Task: estimate the r²SCAN+rVV10 result for the short-circuited TiN(111)/wz-AlN(0001)/TiN(111) heterostructure with each electrode terminated by its N plane (8 cation planes thick, rock-salt TiN strained to fit the film, abrupt single-domain model, at the interface that the polarization points away from) (remark: not checked against measurements; an electrode reconstructed).
Answer: surface density of contacts between the film's N and the electrode's Ti 12.0 per nm², smallest interatomic separation between film-side N and electrode-side Ti 2.02 Å, average N–Ti contact length (N in the film, Ti in the electrode) 2.02 Å, surface density of contacts between the film's Al and the electrode's Ti 36.0 per nm², smallest interatomic separation between film-side Al and electrode-side Ti 3.16 Å and average Al–Ti contact length (Al in the film, Ti in the electrode) 3.16 Å

Q: What does r²SCAN+rVV10 give for the short-circuited TiN(111)/wz-Al₀.₆₇Sc₀.₃₃N(0001)/TiN(111) heterostructure with each electrode terminated by its Ti plane (8 cation planes thick, ordered alloy with zigzag chains of the rarer cation, rock-salt TiN strained to fit the film, single domain, with 1/3 N added for each outermost cation at its top interface, polarized away from the top interface, at the interface that the polarization points away from) (remark: not checked against measurements; the electrode is strained by up to 5.6%; an interface reacted)?
A: The surface density of contacts between the film's N and the electrode's Ti is 43.4 per nm², the smallest interatomic separation between film-side N and electrode-side Ti is 1.91 Å, the average N–Ti contact length (N in the film, Ti in the electrode) is 2.20 Å, the surface density of contacts between the film's Al and the electrode's Ti is 14.5 per nm², the smallest interatomic separation between film-side Al and electrode-side Ti is 2.52 Å and the average Al–Ti contact length (Al in the film, Ti in the electrode) is 2.79 Å.

Task: estimate the r²SCAN+rVV10 result for a shorted capacitor of wurtzite Al0.67Sc0.33N (0001) on Ti-ended TiN(111) and under Ru(0001) (8 cation planes thick, ordered alloy with zigzag chains of the rarer cation, rock-salt TiN and hcp Ru strained to fit the film, abrupt single-domain model, polarized toward the top interface, at the interface that the polarization points away from) (remark: not checked against measurements; the bottom electrode is strained by up to 5.6%).
Answer: surface density of contacts between the film's N and the electrode's Ti 25.3 per nm², smallest interatomic separation between film-side N and electrode-side Ti 2.22 Å, average N–Ti contact length (N in the film, Ti in the electrode) 2.30 Å, surface density of contacts between the film's Al and the electrode's Ti 14.5 per nm², smallest interatomic separation between film-side Al and electrode-side Ti 2.63 Å and average Al–Ti contact length (Al in the film, Ti in the electrode) 2.87 Å